Formula; System; Functional; Remark; Result
the reaction cyclo[CH(SiH3)CHCHCHCH]* → (Cp)* + SiH3* on Ni/Si-terminated NiSi(111); -; optB88-vdW//rev-vdW-DF2; not checked against measurements; reaction energy (each species adsorbed separately) -0.79 eV
SiH2N(CH3)2* → N(CH3)2* + SiH2* on Si-terminated Mo5Si3(110); -; harmonic transition-state theory on optB88-vdW//rev-vdW-DF2; the same calculation in rev-vdW-DF2 missed its lab check on barriers; "log10 of the forward rate constant in s⁻¹ (200 °C) 3.3; log10 of the forward rate constant in s⁻¹ (300 °C) 4.9; log10 of the forward rate constant in s⁻¹ (400 °C) 6.1; log10 of the backward rate constant in s⁻¹ (300 °C, per site at unit coverages) 3.6"
Ge dangling bond back-bonded to three Ge atoms near the HfO2/Ge(001) interface; depth 0.4 Å in the Ge, upper (001) face against HfO2, interface 1; HSE06; one site in one model; "net spin moment (charge state -1) 0.00 μB; length of the Ge atom's shortest bond, to Ge (charge state -1) 2.498 Å; intrinsic atomic orbital (IAO) charge of the Ge atom (charge state -1) -0.04 e"
ferroelectric t-PbTiO3(001) (P4mm) between (001)-oriented platinum plates with no voltage across them; 17 cation planes thick, ending in TiO2, fcc Pt strained to fit the film, abrupt single-domain model, with Zr in place of all the outermost cations at its top interface, polarized toward the top interface; TASK on r²SCAN+rVV10 geometries; "the same calculation in HSE06 missed its lab check; a band edge is near the Fermi level in r2SCAN+rVV10, so carriers may spill into the film"; "electron barrier (interface that the polarization points away from) 1.33 eV; electron barrier (interface that the polarization points toward) 2.06 eV; hole barrier (interface that the polarization points away from) 1.25 eV; hole barrier (interface that the polarization points toward) 0.51 eV"